[BEEF-vdW on rev-vdW-DF2 geometries] bare (0001)-oriented ruthenium surface, ordered monolayer of the thiol C12H23F3S (R-SH → RS* + ½ H2, R = 12,12,12-trifluorododecyl), 2-molecule cell, 4.54 molecules/nm² (remark: this kind of calculation missed its lab check; such changes were mostly too negative): change in work function after coating (Δφ) = 0.41 eV
[r²SCAN with semicore states] amorphous In-Ga-Zn oxide (In:Ga:Zn = 2:1:1), Ga atom (bonded to 5 O at 1.91 to 2.07 Å), defect-free, quenched sample 1 (remark: such values missed their lab check; a learned potential made the glass): ⁷¹Ga quadrupolar coupling constant C_Q = 14.9 MHz
[r²SCAN] near-interface O vacancy in SiO₂/GaN(11̄00), 2-coordinated site (all Si) in amorphous SiO₂, 4.3 Å away from interface 2 (remark: one site in one model; not converged with the cell's size; the same calculation in HSE06 missed its lab check): E_t − E_v (+2/0), GaN = 1.78 eV
[transition-state theory on ωB97M-V//r²SCAN+rVV10] amorphous Al₂O₃ with 7.2 OH per 100 Å² of surface, reaction O-H* + Ru(C6H6)(chd) → O-Ru(chd)(C6H6·H)* (Ru(C6H6)(chd) = (benzene)(1,3-cyclohexadiene)ruthenium), 10 Pa gas pressure, 1.11 nm² cell (remark: r2SCAN+rVV10 missed its lab check on sticking probabilities; a lower path may exist; includes a surface proton's move; one patch of a glass that a learned potential made; the slab has a lower form; with estimated vibrations): log10(k/s⁻¹) from the adsorbed state at 250 °C = -11.9